tetragonal PbSiP2 in No. 122; PET-MAD-S 1.6 (machine-learned potential); formation enthalpy 0.0 eV atom⁻¹